DFT results

Calculations on monoclinic Cu2TaPN4 (Pc, monoclinic) with HSE yield a computed minimum direct band gap of 2.76 eV.

Calculations on orthorhombic Ca3GaAs3 (Pnma, orthorhombic) with r2SCAN+rVV10 yield a computed minimum direct band gap of 0.70 eV.

In the lab, CsBaBr3 (phase not stated) shows a density of 3.8 g/cm³ (single crystal, Eu-doped). Calculations on orthorhombic CsBaBr3 (Cmcm, orthorhombic) with HSEsol yield a computed minimum direct band gap of 5.63 eV, a volumetric mass density of 4.02 g cm⁻³ and a decomposition energy ΔEd (compound minus competing phases) of 41 meV per atom.

With HSE, we obtain for rhombohedral NiFe2TiO6 (R3, rhombohedral) a computed minimum direct band gap of 3.34 eV and a volumetric mass density of 5.19 g cm⁻³.

In the lab, RuP4 (P21/c) shows a band gap of 0.38 eV (r, CdP4 type, powder, 300 to 500 K, thermal gap, twice the resistivity activation energy, resistivity vs temperature). Calculations on alpha-RuP4 with HSE yield a computed minimum direct band gap of 1.61 eV.

Calculations on trigonal Cs2I3 (P-3m1, trigonal) with HSE yield a computed minimum direct band gap of 2.80 eV.

With r²SCAN, we obtain for orthorhombic NaLi2Cl3 (Pnnm, orthorhombic) a computed minimum direct band gap of 5.76 eV.

With r²SCAN, we obtain for monoclinic EuGa2H8 (C2/m, monoclinic) a computed minimum direct band gap of 0.42 eV.

With r²SCAN, we obtain for tetragonal BeCN2 (I-4m2, tetragonal) a computed minimum direct band gap of 4.59 eV.

Calculations on monoclinic Na5PuO6 (C2/m, monoclinic) with r²SCAN yield a computed minimum direct band gap of 2.30 eV.

With r2SCAN+U, we obtain for Lu3Ni2TaO9 (P21/c) a computed minimum direct band gap of 3.75 eV.

Calculations on rhombohedral LiCa2IO6 (R-3, rhombohedral) with GGA-PBE yield a computed minimum direct band gap of 3.01 eV.

Calculations on orthorhombic CsAuTe (Cmcm, orthorhombic) with r²SCAN yield a computed minimum direct band gap of 2.20 eV.

Calculations on trigonal Ba3YbTa2O9 (P-3m1, trigonal) (without spin polarization) with r2SCANh yield a computed minimum direct band gap of 0.53 eV and a volumetric mass density of 8.23 g cm⁻³.

With HSE, we obtain for Mg2AsN3 (Cmc21) a computed minimum direct band gap of 4.22 eV.

Calculations on CsPdThCl7 (Pm) with HSE yield a computed minimum direct band gap of 2.93 eV.

Measurements on ZrCl3 (phase not stated) find a density of 3.05 g/cm³. With PBE0, we obtain for orthorhombic ZrCl3 (Pmmn, orthorhombic) a computed minimum direct band gap of 2.11 eV and a volumetric mass density of 2.43 g cm⁻³.

Calculations on tetragonal Ba2UTiO6 (I4/mmm, tetragonal) with r2SCAN+U yield a computed minimum direct band gap of 1.22 eV.

Calculations on orthorhombic Ba2GeH4 (Fmm2, orthorhombic) with HSE yield a computed minimum direct band gap of 1.20 eV and a volumetric mass density of 4.33 g cm⁻³.

With HSE, we obtain for tetragonal K2Mg2AsP (P4/nmm, tetragonal) a computed minimum direct band gap of 2.27 eV.

With HSE, we obtain for K2CaC4 (Pn-3m) a computed minimum direct band gap of 4.61 eV.

Calculations on cubic ordered K0.75Na0.25At (Pm-3m, cubic) with r²SCAN yield a computed minimum direct band gap of 3.30 eV.

As measured, MgBr2 (P-3m1) has a band gap of 8.2 eV. Calculations on CdI2-type MgBr2 with HSE yield a computed minimum direct band gap of 5.49 eV.

With r2SCAN+U, we obtain for CeIr4Os3O12 (P-1) a computed minimum direct band gap of 0.16 eV.